Simulation summary

When a Cd$_{Sc}$ center in CuScSe$_2$ (copper scandium selenide) (I$\bar{4}$2d, tetragonal) (with 12.5% cadmium) is calculated with DFT (r2SCAN), the net spin magnetic moment per cell is 0.999 μB and the largest atomic spin magnetic moment is 0.122 μB.
We ran DFT (PBEsol) on a V$_{P}^{×}$ center (site 1 of 2) in Al$_3$P$_2$As (P3m1, trigonal) (simulation box of 24 atoms) (remark: doubtful: the moment doesn't fit the electron count, so bands are partly filled on this k-mesh) and found that its net spin magnetic moment per cell is 0.778 μB and its largest atomic spin magnetic moment is 0.177 μB.
When a neutral Mo-on-Se antisite in 2H-MoSe2 (P63/mmc) (24-atom cell) is calculated with DFT (r2SCAN), the net spin magnetic moment per cell is 2 μB and the largest atomic spin magnetic moment is 1.940 μB.
When As substituting for S (site 3 of 7) in Sn4S7Se (Cm) (7.14% As) is calculated with rev-vdW-DF2 (remark: doubtful: the moment doesn't fit the electron count, so bands are partly filled on this k-mesh), the net spin magnetic moment per cell is 0.764 μB and the largest atomic spin magnetic moment is 0.146 μB.
We ran PBE+D3 on a V$_{N}^{×}$ center in γ-Sn$_3$N$_4$ (simulation box of 28 atoms) (remark: doubtful) and found that its net spin magnetic moment per cell is 0.333 μB and its largest atomic spin magnetic moment is 0.028 μB.
We ran PBEsol+U on vanadium at the Mo position (site 2 of 2) in CaCdMo$_2$O$_8$ (calcium cadmium molybdenum oxide) (I$\bar{4}$, tetragonal) (1 in every 4 substituted) and found that its net spin magnetic moment per cell is 1 μB and its largest atomic spin magnetic moment is 0.173 μB.
When a V$_{Hf}^{×}$ center in HfOS (P2$_1$3, cubic) (simulation box of 24 atoms) is calculated with DFT (PBEsol), the net spin magnetic moment per cell is 0.087 μB and the largest atomic spin magnetic moment is 0.016 μB.
We ran SCAN on a neutral Si vacancy (site 5 of 7) in GeSi7 (Pm) (32-atom cell) (remark: doubtful: the moment doesn't fit the electron count, so bands are partly filled on this k-mesh) and found that its net spin magnetic moment per cell is 0.815 μB and its largest atomic spin magnetic moment is 0.073 μB.
When a neutral N vacancy (site 5 of 8) in GeSi5N8 (Pm) (28-atom cell) is calculated with PW91 (remark: doubtful), the net spin magnetic moment per cell is 0.500 μB and the largest atomic spin magnetic moment is 0.137 μB.
We ran TPSS on a V$_{Y}^{×}$ center in AgYO$_2$ (silver yttrium oxide) (P6$_3$/mmc, hexagonal) (simulation box of 32 atoms) and found that its net spin magnetic moment per cell is 3 μB and its largest atomic spin magnetic moment is 0.285 μB.
When an O$_{N}$ center in zinc-blende GaN (F$\bar{4}$3m, cubic) (1 in every 16 substituted) is calculated with DFT (PBE) (remark: doubtful), the net spin magnetic moment per cell is 0.297 μB and the largest atomic spin magnetic moment is 0.009 μB.
When vanadium at the Cd position (site 1 of 4) in ordered CdSe$_{0.25}$Te$_{0.75}$ (R3m, rhombohedral) (with 25% vanadium) is calculated with DFT (PBE), the net spin magnetic moment per cell is 2.959 μB and the largest atomic spin magnetic moment is 2.540 μB.
We ran LDA+U on a Pb$_{Bi}$ center (site 2 of 2) in Bi$_2$FeAlO$_6$ (bismuth iron aluminum oxide) (R3, rhombohedral) (1 in every 8 substituted) (remark: not the ground state) and found that its net spin magnetic moment per cell is 19.09 μB and its largest atomic spin magnetic moment is 4.098 μB.
When a Se$_{N}$ center (site 2 of 6) in ordered Sc$_{0.5}$Al$_{0.5}$N (P3m1, trigonal) (1 in every 18 substituted) is calculated with rSCAN, the net spin magnetic moment per cell is 1 μB and the largest atomic spin magnetic moment is 0.134 μB.
We ran DFT (PBE) on a V$_{P}^{×}$ center (next to 4 Nb and 2 Ta) in ordered Ta$_{0.5}$Nb$_{0.5}$P (Imm2, orthorhombic) (simulation box of 36 atoms) (remark: doubtful) and found that its net spin magnetic moment per cell is 0.254 μB and its largest atomic spin magnetic moment is 0.018 μB.
When an O$_{F}$ center in ordered Ba$_{0.5}$Ca$_{0.5}$FCl (P4mm, tetragonal) (1 in every 8 substituted) is calculated with DFT (LDA), the net spin magnetic moment per cell is 1 μB and the largest atomic spin magnetic moment is 0.629 μB.
When a Se$_{N}$ center in zinc-blende AlN (1 in every 16 substituted) is calculated with PBE+D3(BJ) (remark: doubtful), the net spin magnetic moment per cell is 0.344 μB and the largest atomic spin magnetic moment is 0.052 μB.
We ran PBE+D3 on a neutral Ga vacancy in GaP (I-4m2) (under +1.2% of biaxial strain in the (001) plane, 32-atom cell) (remark: doubtful: the moment doesn't fit the electron count, so bands are partly filled on this k-mesh) and found that its net spin magnetic moment per cell is 1.851 μB and its largest atomic spin magnetic moment is 0.136 μB.
We ran DFT (PBEsol) on a P$_{O}$ center (site 1 of 2) in ordered Sn$_{0.5}$Si$_{0.5}$O$_2$ (C222$_1$, orthorhombic) (with 12.5% phosphorus) and found that its net spin magnetic moment per cell is 1 μB and its largest atomic spin magnetic moment is 0.367 μB.
When a Ga$_{Sb}^{×}$ center (next to 1 Ga and 3 In) in CuPt-ordered In$_{0.5}$Ga$_{0.5}$Sb (simulation box of 28 atoms) is calculated with HSEsol (remark: doubtful), the net spin magnetic moment per cell is 0.000 μB.
We ran DFT (PBE) on Ge substituting for Bi in K2AgBi (Cmcm) (12.5% Ge) and found that its net spin magnetic moment per cell is 1 μB and its largest atomic spin magnetic moment is 0.216 μB.
When a V$_{N}^{×}$ center (next to 2 Ge and 1 Si) in ordered Ge$_{1.5}$Si$_{1.5}$N$_4$ (R3, rhombohedral) (simulation box of 28 atoms) is calculated with DFT (PBEsol) (remark: doubtful: the moment doesn't fit the electron count, so bands are partly filled on this k-mesh), the net spin magnetic moment per cell is 0.854 μB and the largest atomic spin magnetic moment is 0.156 μB.
We ran DFT (PBEsol) on a V$_{Ti}^{×}$ center (site 2 of 2) in ordered Mg$_{0.5}$Cd$_{0.5}$TiO$_3$ (R3, rhombohedral) (simulation box of 40 atoms) and found that its net spin magnetic moment per cell is 4 μB and its largest atomic spin magnetic moment is 0.541 μB.
We ran DFT (PBE) on a Cd$_{Al}$ center in ordered Ga$_{0.75}$Al$_{0.25}$N (P3m1, trigonal) ((0001)-oriented, in-plane biaxial strain of +3%, 1 of 4 sites doped) (remark: doubtful) and found that its net spin magnetic moment per cell is 0.954 μB.
When a Nb$_{Li}^{×}$ center in ordered Na$_{0.5}$Li$_{0.5}$NbO$_3$ (R3, rhombohedral) (simulation box of 40 atoms) is calculated with DFT (PBE), the net spin magnetic moment per cell is 0.008 μB and the largest atomic spin magnetic moment is 0.001 μB.
When a V$_{Ta}^{×}$ center in ferroelectric LiTaO$_3$ (R3c, rhombohedral) (simulation box of 40 atoms) is calculated with DFT (PBE), the net spin magnetic moment per cell is 5 μB and the largest atomic spin magnetic moment is 0.839 μB.
When a N$_{O}$ center (site 1 of 2) in ordered Ge$_{0.5}$Si$_{0.5}$O$_2$ (C222$_1$, orthorhombic) (1 in every 16 substituted) is calculated with DFT (PBE), the net spin magnetic moment per cell is 1 μB and the largest atomic spin magnetic moment is 0.564 μB.
We ran DFT (PBEsol) on a neutral Sb-on-In antisite (next to 3 P and 1 Sb) in In3GaP3Sb (Pm) (32-atom cell) (remark: doubtful) and found that its net spin magnetic moment per cell is 0.165 μB and its largest atomic spin magnetic moment is 0.029 μB.
We ran DFT (PBEsol) on a H$_{i}^{×}$ center in zircon-type YVO$_4$ (simulation box of 36 atoms) and found that its net spin magnetic moment per cell is 0.927 μB and its largest atomic spin magnetic moment is 0.622 μB.
We ran DFT (PBE) on a V$_{Te}^{×}$ center (site 4 of 4) in ordered W$_{0.25}$Mo$_{0.75}$Te$_2$ (P$\bar{6}$m2, hexagonal) (simulation box of 36 atoms) and found that its net spin magnetic moment per cell is 0.000 μB and its largest atomic spin magnetic moment is 0.000 μB.
When a neutral P vacancy (site 2 of 4) in GaAl3P4 (P1) (32-atom cell) is calculated with DFT (r2SCAN), the net spin magnetic moment per cell is 0.999 μB and the largest atomic spin magnetic moment is 0.155 μB.
When a V$_{In}^{×}$ center (site 1 of 3) in In$_3$Al$_3$PAs$_5$ (P3m1, trigonal) (simulation box of 36 atoms) is calculated with DFT (PBE) (remark: doubtful: the moment doesn't fit the electron count, so bands are partly filled on this k-mesh), the net spin magnetic moment per cell is 2.121 μB and the largest atomic spin magnetic moment is 0.236 μB.